DFT results

We ran harmonic transition-state theory on rev-vdW-DF2 on the reaction Rh(CH2CHCH2)2* → Rh(CH2CHCH2)* + CH2CHCH2* on Si-terminated MnP-type RhSi(011) (axes b < a < c) (remark: this method missed its lab check on barriers) and found that its log10(kf/s⁻¹) at 200 °C is 8.9, its log10(kf/s⁻¹) at 300 °C is 9.7, its log10(kf/s⁻¹) at 400 °C is 10.3 and its log10 of the reverse rate coefficient in s⁻¹ per surface site at 300 °C, for unit coverages of the reacting species is 4.2. When a Zn atom (bonded to 4 O; 3.87 Å from the defect) at an O vacancy (charge 0; the missing O was bonded to 1 In, 2 Ga and 1 Zn; nearest metals Ga at 1.7 Å, Ga at 1.7 Å, Zn at 1.8 Å, In at 2.7 Å and Ga at 3.2 Å) in amorphous InGaZnO_x (In/Ga/Zn molar ratio 1/3/6) is calculated with HSE06 on r²SCAN geometries (remark: such values missed their lab check; a learned potential made the glass), the C_Q(⁶⁷Zn) is 23.3 MHz. When a P_Zn center in ZnInGaO4 (indium gallium zinc oxide) in R3m (orientationally averaged, ordered configuration, 1×10²⁰ cm⁻³ defects in the +3 charge state, without scattering by free carriers) is calculated with HSE06 (partly with r²SCAN force constants) + T-matrix and Boltzmann transport (remark: the same calculation in r2SCAN missed its lab check on dopants that give free carriers; the defect's scattering is probably a little low; the real, disordered material conducts heat much less well), the κ_lat at 300 K with the defect modeled as a pure force-constant perturbation is 16.7 W/(m·K). We ran LDA on r²SCAN+rVV10 geometries on a free-standing (-111) film of 5 cation layers cut from monoclinic (P21/c) Hf0.5Zr0.5O2 (Hf and Zr in alternate planes, with 1 HF taken up on each face per 44 Å² cell) (remark: not checked against measurements; sensitive to the arrangement of H) and found that its absolute difference in E_vac between the top and bottom surfaces is 0.08 eV. We ran DD-RSH-CAM on a Cr_i center in magnesium aluminate spinel and found that its d_min(Cr–O), q = -3 is 1.90 Å. When the reaction SiN(CH3)2* → N(CH3)2* + Si* on Si-terminated ZrSi2(021) (axes c < a < b) is calculated with rev-vdW-DF2 (remark: this method missed its lab check), the ETS − EIS, with the adsorbed reactant as initial state is 0.91 eV. When a single gas-phase pair of neutral Ne and I atoms (lowest-energy state found, ratio of the interatomic potential to the unscreened nuclear repulsion) is calculated with scalar-relativistic r²SCAN (remark: not checked against measurements), the φ(r = 1.8 Å) is 0.00100, the φ(r = 2 Å) is 0.000555, the φ(r = 2.2 Å) is 0.000295, the φ(r = 2.4 Å) is 0.000148, the φ(r = 2.6 Å) is 6.94e-05 and the φ(r = 2.8 Å) is 2.83e-05. We ran optB88-vdW//rev-vdW-DF2 on the reaction SiBr2I2* → SiBr2I* + I* on Si-terminated C54-TiSi2(111) (remark: the same calculation in rev-vdW-DF2 missed its lab check) and found that its ETS − EIS, with the adsorbed reactant as initial state is 0.14 eV and its transition-state energy relative to the gas-phase reactant is -0.63 eV. We ran r²SCAN+rVV10 on WCl5 adsorbed on a full inhibitor layer of acetylacetone (enol) (bound by Hacac + OH* → C5H7O2* + H2O; 3.6 per nm²), less one molecule per cell, on amorphous Al2O3 with 7.2 OH per nm² (1.11 nm² cell) (remark: one patch of a glass that a learned potential made; the slab has a lower form) and found that its closest approach of the molecule's Cl to any surface H atom is 2.40 Å, its closest approach of the molecule's W to any surface O atom is 2.02 Å, its vertical position of the precursor's W atom relative to the topmost non-hydrogen atom of the unperturbed layer, positive above is -1.4 Å and its net molecular charge in the adsorbed state (Bader partitioning) is -0.25 e. When pyridine adsorbed on amorphous Ta2O5 with 4.7 OH per 100 Å² of surface (supercell area of 1.27 nm²) is calculated with transition-state theory on rev-vdW-DF2//r²SCAN+rVV10 (remark: not checked against measurements; one patch of a glass that a learned potential made; the slab has a lower form), the Arrhenius desorption activation energy of the intact molecule at 250 °C is 1.18 eV, the log10 of the molecular desorption rate constant in s⁻¹ at 150 °C is 2.9, the log10 of the molecular desorption rate constant in s⁻¹ at 250 °C is 5.6, the log10 of the molecular desorption rate constant in s⁻¹ at 350 °C is 7.5 and the log10 of the molecular desorption rate constant in s⁻¹ at 450 °C is 8.7. We ran ωB97X-D3(BJ) on gaseous Hf(GeH3)Cl3⁻ (doublet, anion of: trichloro(germyl)hafnium) and found that its Hf–Ge separation is 2.736 Å, its minimum Hf–Cl distance between central atom and ligand is 2.404 Å, its longest Hf–Cl distance from the central atom to a ligand is 2.410 Å, its minimum bond angle θ(Cl–Hf–Cl) is 104 °, its widest angle at hafnium between two Hf–Cl bonds is 135 ° and its Cl-Hf-Ge bond angle (min.) is 93 °. We ran RPBE//r²SCAN+rVV10 on the etch step (*Ge)GeF3 + HF(g) → *GeH + GeF4(g) (HF breaking the last Ge-Ge back bond; once the site has reacted with 2 HF) on H-Ge(100) surface (2×1, 1 H on each dimer atom) (in-plane cell area of 1.28 nm²) (remark: not checked against measurements) and found that its initial-state adsorption energy Ead (negative for binding) is -0.12 eV. When the reaction Ir(Cp)* + H* → Ir* + CpH* on Si-terminated IrSi(011) (axes b < a < c) is calculated with harmonic transition-state theory on rev-vdW-DF2 (remark: this method missed its lab check on barriers; only an estimate, as no saddle converged), the lg(kf/s⁻¹) at 200 °C, site-normalised, unit coverages is -13.6, the lg(kf/s⁻¹) at 300 °C, site-normalised, unit coverages is -9.2, the lg(kf/s⁻¹) at 400 °C, site-normalised, unit coverages is -6.1 and the log10 of the reverse rate coefficient in s⁻¹ per surface site at 300 °C, for unit coverages of the reacting species is 1.3. When a N_Ga center in wurtzite gallium nitride in P63mc (charge +2, atom: Ga with 3 N at 1.88 to 1.91 Å, 3.7 Å from the defect) is calculated with PBEsol ΔSCF on r²SCAN geometries (remark: such values missed their lab check, which had only other elements), the Ga 2p core-level binding energy shift from the defect-free crystal is 1.33 eV. We ran r2SCAN on polar o-Hf0.5Zr0.5O2 with 6.25% of the cations replaced by Ti (film orientation (001), +1% biaxial strain, Hf15Zr15Ti2O64 simulation cell, one quasi-random structure) (remark: not checked against measurements) and found that its mean static dielectric constant at fixed strain is 27.1, its clamped out-of-plane dielectric constant of the film (static) is 28.8, its one third of the trace of the optical dielectric tensor is 4.96, its static dielectric constant for E ∥ a (long axis), clamped cell is 22.3, its ε22^S (static) is 30.3 and its ε33^S (static, polar axis c) is 28.8. We ran HSE06-D3(BJ)//r²SCAN+rVV10 on the reaction [C5H7O2]* + HfCl4 → Cl* + [C5H7O2]HfCl3* at a full inhibitor layer of acetylacetone (enol) (bound by Hacac + OH* → C5H7O2* + H2O; 2.8 per nm²) on Cu2O(100) with 5.6 bridging OH per nm² (a model of copper's native oxide) (1.43 nm² cell) (remark: not checked against measurements; a product has no bond to the surface, and might desorb; other bonds change too) and found that its E(adsorbed products) − E(separated reactants) is -1.15 eV. We ran HSE06 on r²SCAN+rVV10 geometries on o-HfO2 (Pca2₁, polar) (coherent (nucleation-free) switching through Pbcm, oxygen shifting across the cation planes, (011) film, 0% biaxial strain) and found that its computed band-gap energy (at the transition state) is 5.9 eV. We ran RPBE//r²SCAN+rVV10 on the etch step (*Si)2CF2 + HF(g) → (*Si)CHF2 + *SiF (HF breaking the C-Si back bond; once the site has reacted with 1 F2; C in place of the reacting Si atom) on F-Si(100) surface (2×1, 1 F on each dimer atom) (in-plane cell area of 1.18 nm²) (remark: not checked against measurements) and found that its initial-state adsorption energy Ead (negative for binding) is 0.12 eV and its E(product) − E(separated reactants) is -0.70 eV. We ran optB88-vdW//rev-vdW-DF2 on surface-bound AlF on the mixed Al/Ni-terminated (110) plane of NiAl (A = 0.94 nm²) (remark: not checked against measurements; the surface itself rearranges) and found that its average E_ads at 12.8 adsorbates/nm², negative for exothermic adsorption is -2.09 eV. When a 3-layer stack of WSe2 in AbA BcB AbA stacking (sites lettered from the bottom, anions in capitals, doped by two symmetric gates, carriers at 300 K, atoms held fixed) is calculated with r²SCAN+rVV10 (remark: not checked against measurements), the carrier fraction in layer 1 (counted from the bottom) at 1×10¹³ cm⁻² electron doping is 0.31, the carrier fraction in layer 2 (counted from the bottom) at 1×10¹³ cm⁻² electron doping is 0.37, the carrier fraction in layer 3 (counted from the bottom) at 1×10¹³ cm⁻² electron doping is 0.31, the carrier fraction in layer 1 (counted from the bottom) at 3×10¹³ cm⁻² electron doping is 0.34, the carrier fraction in layer 2 (counted from the bottom) at 3×10¹³ cm⁻² electron doping is 0.31 and the carrier fraction in layer 3 (counted from the bottom) at 3×10¹³ cm⁻² electron doping is 0.34. We ran r2SCAN on cation-deficient wurtzite Al0.75Sc0.25N with 2.08% of cation sites vacant to compensate O on 6.25% of anion sites (cell relaxed to zero stress, single Al35Sc12N45O3 SQS, lowest-energy polarization inversion path found with no imposed uniformity, 48 f.u.) (remark: not checked against measurements) and found that its barrier height for polarization switching is 69.1 meV per formula unit. When a N_Si center in β-silicon nitride in P63/m (charge +2, spin 1/2, about Cs symmetry, nucleus: Si with 4 N at 1.73 to 1.76 Å, 3.34 Å from the atom with the most spin, mean of 2 alike) is calculated with DD-PBE0 on HSE06 geometries, the spin-up minus spin-down electron count in the atom's Voronoi cell is 0.000 electrons. When near-interface Si dangling bond (back bonds: 2 Si, 1 O) in a HfO2/SiO2/Si(001) stack (0.6 Å beneath the top (001) surface of Si in contact with SiO2, interface 1) is calculated with HSE06 (remark: one site in one model; this method failed its lab check), the defect level for the vertical transition from charge +1 to 0, measured from the silicon valence band edge is 0.81 eV, the structural relaxation energy after vertical charging, q = +1 to q = 0 is 0.40 eV, the defect level for the vertical transition from charge 0 to +1, measured from the silicon valence band edge is -0.06 eV, the structural relaxation energy after vertical charging, q = 0 to q = +1 is 0.47 eV and the mass-weighted atomic displacement on charge capture or emission, ΔQ (+1/0) is 2.8 amu^½ Å. We ran DLPNO-CCSD(T)/CBS//B3LYP-D4 plus ωB97M-V/SMD solvation on the In-As hydrolysis step in acidic wet etching of InAs (modeled by the In(OH)2(H2O)-AsH2 cluster) with aqueous H3O⁺ (reactants plus 3 explicit H2O, etchant conc. 1 M, hydrolysis route) (remark: this method missed its lab check; the metal has fewer neighbors than in many solids, so may react far more easily than its film; the metal may hold too few waters; ωB97M-V's barriers on metals are below measured ones) and found that its ΔG‡ at 25 °C (maximum rise in G from the reactants or any prior minimum) is 110.0 kJ mol⁻¹ and its log₁₀(k_TST/s⁻¹) per bond (25 °C, [etchant] = 1 M) is -6.5.